Calculated properties

clean wz-ZnO(10-10) surface, surface Zn atom (bonded to 3 O, and to F of the adsorbate; 1.0 Å below the adsorbate-free surface's top heavy atom; Zn-O 1.92 to 1.97 Å, Zn-adsorbate F 1.97 Å) beside the adsorbed product of the step WF5* → WF4* + F* (earlier: WF6 dissociates at its bond to F), coverage 0.75 per nm² by r2SCAN ΔSCF on r2SCAN+rVV10 geometries (remark: its lab check passed, but had no case like this; the product may have lower forms) → core-level Zn 2p3/2 binding-energy shift (relative to the substrate's own line) 0.83 eV, initial-state part of the Zn 2p3/2 shift (relative to the substrate's own line) 0.60 eV, final-state (screening) part of the Zn 2p3/2 shift (relative to the substrate's own line) 0.23 eV